Calculated properties

DFT-r2SCAN gives Sc₂MgTi (001) [P4/mmm, No. 123] (outermost layer Sc, subsurface Ti) a vacuum work function of 3.17 eV.

r2SCAN+U predicts that a chemically disordered alloy of Mo₀.₂₅V₀.₇₅O₂ [P4₂/mnm, No. 136] has a ⟨d_NN(Mo–O)⟩ of 1.99 Å and a ⟨d_NN(V–O)⟩ of 1.95 Å.

r2SCAN+rVV10 predicts that BiSb₃Te₆ (0001) [R3̄m, No. 166] (outermost layer 4 Te, subsurface BiSb₃) has a surface energy of 0.16 J/m².

DFT-HSE06 gives K₂Zn(NH₂)₄ (110) [P1̄, No. 2] (outermost layer 2 H, subsurface H, from the bulk band edges) an electron affinity (EA) of 0.83 eV.

r2SCAN+rVV10 with HSE06 band edges predicts that a Mn_Cu center in Cu₂MoSe₄ [P4̄2m, No. 111] has a number of unpaired electrons in the +1 charge state of 5, a number of unpaired electrons in the 0 charge state of 4 and a number of unpaired electrons in the -1 charge state of 3.

DFT-r2SCAN gives the (010) surface of Sr2RhF8 [C2/m] (ending in 2 F over Sr2RhF4, from the bulk band edges) an IP of 7.13 eV.

r2SCAN with HSE06 band edges gives a Znᵢ center in Sr₂ZnO₃ [Pnma, No. 62] (remark: further charges may be stable) a number of unpaired electrons in the +2 charge state of 0.00, a number of unpaired electrons in the +1 charge state of 1 and a number of unpaired electrons in the 0 charge state of 0.00.

DFT-HSE06 predicts that a Seᵢ center in MgZnSe₂ [Pmn2₁, No. 31] has a (+/0) thermodynamic transition level above the valence band edge of 0.39 eV and a (+/0) thermodynamic transition level below the conduction band edge of 2.59 eV.

DFT-r2SCAN predicts that the (001) surface of CuTaO3 [C2/m] (ending in half a plane of Cu over O) has a change in distance of the outermost Cu atoms from the slab midplane on relaxation of -0.67 Å.

DFT-HSE06 predicts that a Ge_La center in A-type La₂O₃ has a metastable (2-/3-) thermodynamic transition level above the valence band edge of 4.19 eV and a metastable (2-/3-) thermodynamic transition level below the conduction band edge of 1.11 eV.

DFT-r2SCAN gives HfTiN₂ [I4₁/amd, No. 141] an enthalpy of formation of -1.89 eV per atom.

DFT-r2SCAN gives Hf₂S₃ [Cc, No. 9] an enthalpy of formation of -1.76 eV per atom.